Simulation summary

Crystal, Symmetry, Functional, Volume [Å³ per atom]
tetragonal Lu₂MgGe₂, "P4/mbm, No. 127", PET-OMAD-S (machine-learned potential), 21
monoclinic BiSbO₃, "P2₁, No. 4", DFT-PBEsol, 16
monoclinic PbGaZn₄Ag₂Ba₂, "C2, No. 5", PET-MAD-S 1.6 (machine-learned potential), 24
monoclinic YCaS₂, "C2/m, No. 12", DFT-PBEsol, 21
cubic Cu₁₆AuAg₃Hf₄, "P-43m, No. 215", DFT (r2SCAN), 14
triclinic MoNb₂TaAs₄, "P1, No. 1", PET-MAD-S 1.6 (machine-learned potential), 17
tetragonal OsMnVTa, "I4/mmm, No. 139", MACE-MPA-0 (machine-learned potential), 14
tetragonal NbHf₂CN₂, "I4mm, No. 107", DFT (r2SCAN), 12